* Si-C cleavage by F⁻(aq) in Si(OH)3-CH2SiH3 (cluster model for SiC or SiCO), 4 added explicit waters, c(etchant) = 1 mol/L, along the associative path: r2SCAN-D4/SMD//B3LYP-D4 (remark: this method missed its lab check; the change with temperature is unreliable) log₁₀(k_TST/s⁻¹) per bond (80 °C, [etchant] = 1 M) -7.3
* clean copper (111) surface, reaction HfI4 → HfI3* + I* at a full inhibitor layer of acetylacetone (enol) (bound by Hacac → C5H7O2* + ½ H2; 2.7 per nm²), lateral cell area 1.48 nm², under 10 Pa of gas: transition-state theory on r2SCAN+rVV10 (remark: not checked against measurements; from a constrained structure, not a true saddle; the inhibitors move aside, over an unknown barrier; the rate leaves out the wait in a deeper state, so may be far too fast; the top may be a constrained point on the way into the layer; with estimated vibrations) lg(r_net / s⁻¹) per site, competing pathways excluded, T = 150 °C 0.5, lg(r_net / s⁻¹) per site, competing pathways excluded, T = 250 °C 0.0, lg(r_net / s⁻¹) per site, competing pathways excluded, T = 350 °C -0.3
* gas-phase dissociative ionization e⁻ + AlCl2(OMe) → AlCl2⁺ + OCH3 + 2 e⁻: PBE0-D3(BJ)//ωB97X-D3(BJ) (remark: not checked against measurements) thermodynamic threshold energy at 0 K 12.47 eV
* Si [#227], relaxed (111)[11-2] shear, constant hydrostatic P = 8 GPa, stress and strain measured from the pressurized state: r²SCAN relative volume change at 21% shear strain -1.7 %, relative volume change at 24.5% shear strain -2.4 %, relative volume change at 28% shear strain -3.2 %, relative volume change at 31.5% shear strain -4.1 %, relative volume change at 35% shear strain -5.1 %
* CNH(ads) → CN(ads) + H(ads) on Al-terminated RuAl(100): rev-vdW-DF2 (remark: a much lower path may exist) length of the breaking N-H bond in the transition state 1.46 Å, abs(ν_imag) at the TS, rigid slab 993 1/cm, q_Bader(ads) at the TS -1.67 e, ZPE difference between transition state and initial state -0.18 eV
* zinc blende AlN with B on 6.25% of the cation sites, stress-free, one quasi-random Al45B3N48 cell: r²SCAN (remark: not checked against measurements) energy relative to the wurtzite phase 45.5 meV per formula unit
* Ir(CH3C(O)CHC(CH2)O)(CO)2 adsorbed on Si-terminated IrSi(011) (axes b < a < c): r2SCAN+rVV10//rev-vdW-DF2 (remark: the same calculation in rev-vdW-DF2 missed its lab check; a bond is so stretched that an adsorbate may be little more than its pieces) formation energy (reference phases: Ir(s), CH4(g), H2O(g), H2(g)) 7.69 eV
* gaseous IrClBr3, name: tribromochloroiridium: ωB97M-V//ωB97X-D3(BJ) (remark: a ground state's spin is unsure; spin-contaminated) Ir 5d character of the vertically ionized orbital 45 %, Br 4p character of the vertically ionized orbital 37 %, Cl 3p character of the vertically ionized orbital 16 %, hole-orbital RMS radius (vertical ionisation) 2.0 Å
* amorphous InGaZnO4 with a low mass density of 5.53 g cm⁻³, Zn atom (bonded to 4 O; 3.45 Å from the defect) at an O vacancy (charge 0; the missing O was bonded to 1 Ga and 3 Zn; nearest metals Zn at 1.7 Å, Ga at 1.8 Å, Zn at 2.2 Å, Zn at 3.3 Å and Zn at 3.5 Å): LAK on r2SCAN geometries (remark: such values missed their lab check; a learned potential made the glass; the sign means little, as η is near 1) zinc-67 quadrupolar coupling C_Q -25.8 MHz
* gas-phase reaction Hf(iPr)4 → Hf(iPr)3 + iPr: a collision-limit estimate on r2SCAN-D4//PBE0-D3(BJ) (remark: not checked against measurements) log₁₀ of the upper-bound high-pressure-limit rate coefficient in s⁻¹ at 200 °C -9.6, log₁₀ of the upper-bound high-pressure-limit rate coefficient in s⁻¹ at 300 °C -4.4, log₁₀ of the upper-bound high-pressure-limit rate coefficient in s⁻¹ at 400 °C -0.7
* gas-phase ion-pair formation e⁻ + Cu(acac)(PF3) → Cu(PF3)⁺ + acac⁻ + e⁻, acac: acetylacetonato: PBE0-D3(BJ)//ωB97X-D3(BJ) (remark: not checked against measurements) thermodynamic threshold energy at 0 K 8.19 eV
* gas-phase dissociative electron attachment e⁻ + BH(NMe3) → BH⁻ + NMe3: r2SCAN-D4//ωB97X-D3(BJ) (remark: not checked against measurements; a ground state's spin is unsure) thermodynamic threshold energy at 0 K 0.74 eV